First-principles data

## [Co(CH5N)(H2O)5]2+ cation in aqueous media, octahedral, quartet, ligand bound by 1 amine N; ligand, in any protonation state: methylamine
ωB97M-V/SMD//B3LYP-D4 with no outer waters results
Wiberg bond index between Co and the amine N of the ligand: 0.23
lowest Co–OH2 Wiberg bond index: 0.14
max Wiberg BO for Co–aqua bonds: 0.15